DFT results

DFT-PBE gives B1 TaC (-1% equibiaxial strain in (001)) a N(E) within ~0.2 eV of EF of 0.310 states/eV per atom, a mean Fermi velocity ⟨vF⟩ of 9.750 10⁵ m/s, an energy difference ΔE with respect to the unstrained lattice of 6.173 meV/atom and an average of the two in-plane principal stresses (tension taken as positive) of -8.955 GPa.
vdW-DF-cx gives TiZrN2 (space group P4/mmm) a N(E) within ~0.2 eV of EF of 0.410 states/eV per atom and a mean Fermi velocity ⟨vF⟩ of 7.415 10⁵ m/s.